Calculated properties

Within HSE, a (011) slab of osmium bromide (OsBr4) (space group Pbca, #61) (terminated by Br over Br, OsBr3 and OsBr3, from the bulk band edges) is found to have an electron affinity of 5.74 eV.

The (001) surface of Ba3Al2N4 (space group Pnna) (ending in 3 Ba over 2 N, from the bulk band edges) was studied in r²SCAN (remark: The ionisation energy lies outside the usual range, so it may be wrong), where its electron affinity equals -0.57 eV.

A (10-2) slab of O5SiSnSr (space group C2/c, #15) (terminated by 2 O over SrSnSiO, from the bulk band edges) was studied in HSE, where its electron affinity equals 2.62 eV.

Within HSE, a (110) slab of silver zinc aluminum sulfide (AgZn2AlS4) (space group I-42m, #121) (terminated by S over 2 Zn, from the bulk band edges) is found to have an electron affinity of 3.82 eV.

A (100) slab of CoO8P2Sr2 (space group P2_1/c, #14) (terminated by O over Sr, from the bulk band edges) was studied in r²SCAN+U, where its electron affinity equals 1.70 eV.

A (110) slab of rubidium mercury tin telluride (Rb2HgSnTe4) (space group I-42m, #121) (terminated by half a plane of Rb over Te, from the bulk band edges) was studied in HSE, where its electron affinity equals 2.43 eV.

Within r²SCAN, a (11-20) slab of barium silver bismuth oxide (Ba3AgBiO6) (space group R-3c, #167) (terminated by Ba2O2 over Ba, from the bulk band edges) is found to have an electron affinity of 1.85 eV.

A (001) slab of lanthanum aluminum oxide (LaAlO3) (space group Imma, #74) (terminated by half a plane of O over O, from the bulk band edges) was studied in HSE, where its electron affinity equals 2.40 eV.

Within HSE, a (001) slab of indium gallium nitride (InGa7N8) (space group Cm, #8) (terminated by InGaN2 over Ga2N2, from the bulk band edges) is found to have an electron affinity of 3.03 eV.

Within r²SCAN, a (001) slab of calcium rhodium niobium oxide (Ca2RhNbO6) (space group P2_1/c, #14) (terminated by Ca2O2 over 2 O, from the bulk band edges) is found to have an electron affinity of 2.00 eV.

Within r²SCAN, the (100) surface of ZnO2 (space group Pa-3) (ending in O over Zn, from the bulk band edges) is found to have an electron affinity of 2.74 eV.

Within r²SCAN+rVV10, a (100) slab of Ge2SeTe (space group Pmc2_1, #26) (terminated by half a plane of GeTe over GeSe, from the bulk band edges) is found to have an electron affinity of 4.29 eV.

A (10-11) slab of 2H-CuO2Y (terminated by half a plane of Y over O, from the bulk band edges) was studied in HSE, where its electron affinity equals -0.07 eV.

Within r²SCAN, a (100) slab of Bi2O21S6 (space group P-1, #2) (terminated by 2 O (out of SO2) over O (out of SO), O, S (out of SO), S (out of SO2) and 2 O, from the bulk band edges) is found to have an electron affinity of 3.90 eV.

A (100) slab of orthorhombic AgGaS2 (terminated by S over Ag, from the bulk band edges) was studied in r²SCAN, where its electron affinity equals 4.60 eV.

A (101) slab of chalcopyrite As2MgSn (terminated by half a plane of As over Mg, As and Sn, from the bulk band edges) was studied in r²SCAN+rVV10, where its electron affinity equals 3.76 eV.

Within r²SCAN, the (0001) surface of AgF (space group P63/mmc) (ending in half a plane of F over Ag, from the bulk band edges) is found to have an electron affinity of 7.05 eV.

A (010) slab of barium lanthanum aluminum selenide (Ba2LaAlSe5) (space group Cmc2_1, #36) (terminated by Se over Se, from the bulk band edges) was studied in HSE, where its electron affinity equals 4.29 eV.

Within HSE, a (001) slab of hafnium titanium platinum antimonide (HfTi2Pt4Sb4) (space group I-42m, #121) (terminated by half a plane of HfSb2 over 2 Pt, from the bulk band edges) is found to have an electron affinity of 3.21 eV.

The (0001) surface of rhombohedral Bi2Se3 (space group R-3m) (ending in Se over Bi, from the bulk band edges) was studied in r²SCAN+rVV10, where its electron affinity equals 5.11 eV.

A (101) slab of C12H12Dy2N2O16 (space group P-1, #2) (terminated by half a plane of H over O, from the bulk band edges) was studied in HSE (remark: 4f levels left out), where its electron affinity equals 2.90 eV.

Within HSE, a (111) slab of wolframite-type GaO4Ta (terminated by O over O and O, from the bulk band edges) is found to have an electron affinity of 3.54 eV.

A (211) slab of A-site-ordered perovskite Cu3ErFe4O12 (terminated by O over CuFe (out of ErCuFe2O2) and O, from the bulk band edges) was studied in r²SCAN+U (remark: 4f levels left out), where its electron affinity equals 5.71 eV.

Within HSE, a (0001) slab of Sb4SiTe7 (space group P-3m1, #164) (terminated by Te over Sb, Te and Sb, from the bulk band edges) is found to have an electron affinity of 4.13 eV.